Calculated properties

- gas-phase ligand-exchange reaction VOCl₃ + SiH(CH₃)₃ → VH(O)Cl₂ + SiCl(CH₃)₃: ωB97X-D3(BJ) V–H internuclear separation for the new bond in the first-listed product 1.59 Å, Mayer bond index for the V-H bond formed in the first product 0.93, q_Hirshfeld(V) in product 1 0.46 e, r(Si–Cl) for the bond formed in the second product 2.08 Å, Mayer bond order (MBO) of the newly formed Si–Cl bond in the second product 1.09, q(Si) (Hirshfeld, second product) 0.39 e